Calculated properties

With r²SCAN+rVV10, we obtain for Ba2Se3 (Cmc21) (at 300 K) a lattice thermal conductivity within one 100 nm grain (a) of 0.61 W/(m K), a lattice thermal conductivity within one 100 nm grain (b) of 0.55 W/(m K) and a lattice thermal conductivity within one 100 nm grain (c) of 0.66 W/(m K).

Calculations on monoclinic AlNbO4 (C2/m) with DFT-r2SCAN yield a rms displacement along one axis (O, 0 K) of 5.4 pm, a rms displacement along one axis (O, 300 K) of 7.5 pm, a rms displacement along one axis (Al, 0 K) of 4.3 pm, a rms displacement along one axis (Al, 300 K) of 6.1 pm, a rms displacement along one axis (Nb, 0 K) of 3.0 pm and a rms displacement along one axis (Nb, 300 K) of 5.2 pm.

Calculations on RbOH·H2O (Cmc21) with DFT-HSE06 yield an electronic permittivity of 2.25, a refractive index of 1.50, a birefringence of 0.054, a reflectance below the gap of 0.040 and an electronic polarisability of 4.84 Å³ per formula unit.

With r²SCAN+SOC, we obtain for ScSiSe3 (R-3) (remark: The undoped crystal's own electrons and holes change the coefficient by 10 μV/K or more up to 10¹⁸ per cm³ at 900 K, and the second set's often at heavier doping and lower temperature too. Those values hang on the gap, and on giving electrons and holes the same relaxation time. r2SCAN usually makes a gap too narrow. HSE06 gives these bands a gap of 2.02 eV) a undoped conductivity over relaxation time (a, 900 K) of 0.0038 ×10¹⁸ per Ω m s and a undoped conductivity over relaxation time (c, 900 K) of 0.00071 ×10¹⁸ per Ω m s.